When NbSe<sub>5</sub> in Cmcm, orthorhombic is calculated with HISS (remark: doubtful), the density of states within about 0.4 eV of the Fermi energy is 0.260 states/eV per atom.

We ran r²SCAN on As<sub>4</sub>NiPdSr<sub>2</sub> in Pm, monoclinic (remark: doubtful: the average over energy may be far from the value at the Fermi level itself, and can even change the other way) and found that its density of states within about 0.4 eV of the Fermi energy is 0.374 states/eV per atom.

We ran r2SCAN+SOC on a neutral Sc-on-Sn antisite in Sc2SnAs in R-3m (28-atom cell) and found that its density of states within about 0.4 eV of the Fermi energy is 0.563 states/eV per atom.

We ran r2SCAN+rVV10 on a neutral missing In atom in In<sub>6</sub>Zr in Fm-3m, cubic (28-atom cell) and found that its density of states within about 0.4 eV of the Fermi energy is 0.469 states/eV per atom.

When Au in C2/m is calculated with HISS+SOC, the density of states within about 0.4 eV of the Fermi energy is 0.233 states/eV per atom.

We ran HSE06+D3(BJ) on substitutional Ge on the Ta site (site 1 of 2) in 4Hb-S<sub>2</sub>Ta (1 in 12) and found that its density of states within about 0.4 eV of the Fermi energy is 0.385 states/eV per atom.

We ran HSE06 on a neutral Ge vacancy (site 2 of 4) in Sn5Ge7 in P2 (24-atom cell) and found that its density of states within about 0.4 eV of the Fermi energy is 0.183 states/eV per atom.

When a sheet of ZrSnTe4 is calculated with MS-B86bl, the density of states within about 0.4 eV of the Fermi energy is 0.414 states/eV per atom.